Simulation summary

r2SCAN shifted to the HSE06 gap run on tetragonal Na6CdO4 (sodium cadmium oxide) (P4_2/nmc, no. 137) finished: n_o(589 nm) = 1.82, n (E ∥ c, λ = 589 nm) = 1.79